DFT results

With PET-MAD-S 1.6 (machine-learned potential), we obtain for a Va_Hf⁰ center in orthorhombic HfPdSi (Pnma) (24 atoms per supercell, pure elements as reference) a defect formation enthalpy ΔHf of 3.8 eV.
Calculations on a Cᵢ⁰ center in rhombohedral TaWMoN₃ (R3) (24 atoms per supercell, pure elements as reference) with PBE yield a defect formation enthalpy ΔHf of 3.7 eV.
With PBE, we obtain for a Va_S⁰ center in rhombohedral RbLaS₂ (R3̄m) (28-atom supercell at -2% equibiaxial strain parallel to (0001), pure elements as reservoirs) a defect formation enthalpy ΔHf of 4.7 eV.
With SevenNet-0 (machine-learned potential), we obtain for a Fᵢ⁰ center in cubic silicon (Si) (I4̄3m) (46 atoms per supercell, pure elements as reference) a defect formation enthalpy ΔHf of -3.1 eV.
With SevenNet-l3i5 (machine-learned potential), we obtain for a neutral Sn vacancy (site 6 of 6) in Sn3GeO8 (Pmm2) (24-atom cell, from the pure elements) a defect formation enthalpy ΔHf of 11.4 eV.
Calculations on a Nᵢ⁰ center in hexagonal zirconium trichloride (ZrCl₃) (P6₃/mcm) (Cl-rich case, periodic cell with 24 atoms) with PET-OMat-S (machine-learned potential) (remark: doubtful: it includes the strain energy of another functional's geometry) yield a defect formation enthalpy ΔHf of 1.8 eV.
With SevenNet-l3i5+D3(BJ) (machine-learned potential), we obtain for a neutral O interstitial in rock-salt NaCl (Fm-3m) (32-atom cell, Cl-rich) a defect formation enthalpy ΔHf of 1.2 eV.
With MACE-MPA-0 (machine-learned potential), we obtain for a Va_W⁰ center in tetragonal Ta₂W (P4/mmm) (W-rich case, periodic cell with 24 atoms) a defect formation enthalpy ΔHf of 2.9 eV.
Calculations on a Va_P⁰ center in rhombohedral GaAlNP (R3m) (28 atoms per supercell, pure elements as reference) with PBE yield a defect formation enthalpy ΔHf of 1.7 eV.
With r2SCAN, we obtain for an Al_P⁰ center (site 1 of 2) in trigonal ordered AlAs₀.₅P₀.₅ (P3m1) (32 atoms per supercell, pure elements as reference) (remark: doubtful: it includes the strain energy of another functional's geometry) a defect formation enthalpy ΔHf of 4.6 eV.
With PBE, we obtain for a neutral O interstitial in α-quartz SiO2 (P3221) (27-atom cell, O-rich) (remark: doubtful: it includes the strain energy of another functional's geometry) a defect formation enthalpy ΔHf of 2.4 eV.
Calculations on a Ge_Pd⁰ center in monoclinic PdNiGeSi (P2₁/m) (32 atoms per supercell, pure elements as reference) with PBEsol yield a defect formation enthalpy ΔHf of 2.5 eV.
Calculations on a S_Se⁰ center (site 1 of 2) in monoclinic selenium monosulfide (SeS) (C2) (S-rich case, periodic cell with 24 atoms) with PBE (remark: doubtful: it includes the strain energy of another functional's geometry) yield a defect formation enthalpy ΔHf of 0.2 eV.
Calculations on a Va_Ni⁰ center in cubic Co₃NiFe₄ (Im3̄m) (32 atoms per supercell, pure elements as reference) with PBE yield a defect formation enthalpy ΔHf of 1.1 eV.
With r2SCAN, we obtain for a Va_Te⁰ center (site 5 of 5) in monoclinic ordered W₀.₅Mo₀.₅Te₁.₂₅S₀.₂₅Se₀.₅ (Cm) (24 atoms per supercell, pure elements as reference) (remark: doubtful: it includes the strain energy of another functional's geometry) a defect formation enthalpy ΔHf of 2.2 eV.
Calculations on a Va_Se⁰ center in orthorhombic silicon diselenide (Ibam) (Si-rich case, periodic cell with 36 atoms) with r2SCAN+D3(BJ) yield a defect formation enthalpy ΔHf of 1.6 eV.
Calculations on a Va_Br⁰ center in rhombohedral sodium bromide (NaBr) (R3̄m) (in-plane strain: +1.5% biaxial, plane: (111), cell size: 32 atoms, μ_Br at the Br-rich limit) with PET-OMat-S+D3(BJ) (machine-learned potential) yield a defect formation enthalpy ΔHf of 4.2 eV.
Calculations on a neutral O interstitial in K2ZrO3 (Pnma) (24-atom cell, from the pure elements) with SevenNet-l3i5 (machine-learned potential) (remark: doubtful) yield a defect formation enthalpy ΔHf of 0.2 eV.
With MACE-MPA-0 (machine-learned potential), we obtain for a neutral Pd vacancy in RhPd2 (P-3m1) (27-atom cell, Pd-rich) a defect formation enthalpy ΔHf of 1.2 eV.
Calculations on a Ga_Al⁰ center (site 2 of 2) in triclinic ordered Ga₀.₅Al₀.₅As (P1) (36 atoms per supercell, pure elements as reference) with PBE (remark: doubtful) yield a defect formation enthalpy ΔHf of 0.3 eV.
Calculations on a neutral Cd vacancy in Cd2SnO4 (Pbam) (28-atom cell, from the pure elements) with SevenNet-0+D3(BJ) (machine-learned potential) yield a defect formation enthalpy ΔHf of 4.2 eV.
With r2SCAN, we obtain for a Va_S⁰ center (next to 2 Mo and 1 Nb) in a sheet of NbMoReS₆ (27 atoms per supercell, pure elements as reference) a defect formation enthalpy ΔHf of 2.9 eV.
Calculations on a Va_Al⁰ center (site 1 of 3) in triclinic Na₇Al₃O₈ (P1̄) (36 atoms per supercell, pure elements as reference) with r2SCAN+rVV10 (remark: doubtful: it includes the strain energy of another functional's geometry) yield a defect formation enthalpy ΔHf of 12.4 eV.
With MACE-MPA-0+D3(BJ) (machine-learned potential), we obtain for a Va_In⁰ center in rhombohedral InGaO₃ (R3c) (40 atoms per supercell, pure elements as reference) a defect formation enthalpy ΔHf of 7.8 eV.